Q: What does r2SCAN on r2SCAN+rVV10 geometries give for a free-standing (010) film of 9 cation layers cut from θ (C2/m) Al2O3 (indexed on a 11.8 × 2.9 × 5.6 Å cell, bare) (remark: not checked against measurements)?
A: The surface energy (mean of both faces) is 2.03 J/m2, the energy relative to the bulk α (corundum, R-3c) phase is 505.6 meV per cation, the energy of the crystal that it was cut from relative to the bulk α (corundum, R-3c) phase is 54.6 meV per cation and the magnitude of the difference between its faces' vacuum levels is 0.00 eV.

Task: estimate the r2SCAN on r2SCAN+rVV10 geometries result for a free-standing (-111) film of 10 cation layers cut from monoclinic (P21/c) ZrO2 (bare) (remark: not checked against measurements).
Answer: surface energy (mean of both faces) 1.14 J/m2, energy relative to the bulk monoclinic (P21/c) phase 157.2 meV per cation and magnitude of the difference between its faces' vacuum levels 0.00 eV

Task: estimate the one-shot HSE06 on r2SCAN+rVV10 orbitals and geometries result for a free-standing rock-salt (Fm-3m) AlN(110) slab with 9 cation layers (before adsorption) (remark: not checked against measurements).
Answer: surface energy (mean of both faces) 3.53 J/m2, energy relative to the bulk wurtzite (P63mc) phase 877.0 meV per cation and energy of the crystal that it was cut from relative to the bulk wurtzite (P63mc) phase 314.4 meV per cation

Task: estimate the HSE06 on r2SCAN+rVV10 geometries result for an isolated slab with 2 metal-atom layers built from bulk Fm-3m HfO2 in the (100) orientation (no adsorbates, symmetry imposed) (remark: not checked against measurements; keeps its phase only while its symmetry is held).
Answer: surface energy (mean of both faces) 2.94 J/m2, energy relative to the bulk monoclinic (P21/c) phase 2571.6 meV per cation and magnitude of the difference between its faces' vacuum levels 0.00 eV

Q: What does r2SCAN+rVV10 give for a free-standing (001) film of 2 cation layers cut from polar orthorhombic (Pca21) Hf0.5Zr0.5O2 (polar axis c, Hf and Zr in alternate planes, with 1 × (F⁻ added on the positive face and O replaced by F on the negative face) per 26 Å² cell) (remark: not checked against measurements; it may have no barrier to the lower form; only metastable)?
A: The surface energy (mean of both faces, relative to the crystal and free HF and H2O at 0 K) is 1.14 J/m2, the energy relative to the bulk monoclinic (P21/c) phase and free HF and H2O at 0 K is 976.0 meV per cation, the energy above the lowest structure found for this film is 59 meV per cation and the vacuum level at the polarization's positive face minus that at its negative face is 0.03 eV.

Q: What does one-shot HSE06 on r2SCAN+rVV10 orbitals and geometries give for an isolated TiO2(112) slab of 4 cation layers cleaved from bulk anatase (I41/amd) (before adsorption) (remark: not checked against measurements)?
A: The surface energy (mean of both faces) is 0.85 J/m2.